{"formula": "Lu3Te2SeH3", "sg": "R32", "xc": "PET-OMAD-S (machine-learned potential)", "Hill shear modulus [GPa]": 40.34, "aggregate Young's modulus Y (VRH) [GPa]": 100.3, "maximum zone-centre vibrational frequency of the computational cell [1/cm]": 1065, "mixing energy relative to LuTeH and LuSeH in the P-6m2 structure [meV atom⁻¹]": 23.64, "Poisson's ratio (Voigt–Reuss–Hill average)": 0.243, "polycrystalline longitudinal sound velocity [km/s]": 3.551}